At the r2SCAN molecular dynamics level, the recoil ejection of HfF from the surface of fluorinated monoclinic HfO2(001), with 7.6 bridging F per nm², then modified (added HF: 0.9 per nm²) (single-trajectory MD, 14.12 eV recoil of the whole HfF group along the outward surface normal, 4 Hf-O and 2 Hf-F bonds to the surface, Hf 1.74 Å below the highest atom, 1.06 nm² cell, 0 K) (remark: may be off, as the trajectory didn't conserve energy well) shows a HfF₃(OH) exit angle relative to the normal as it clears the surface of 26 degrees, a surface-parallel component of the HfF₃(OH) translational energy at escape of 0.50 eV, an internal kinetic energy of HfF₃(OH) at the moment of escape of 0.57 eV, a slab kinetic energy as HfF₃(OH) clears the surface of 1.87 eV and a Δr_max of the slab atoms as the ejected HfF₃(OH) comes clear of 3.27 Å.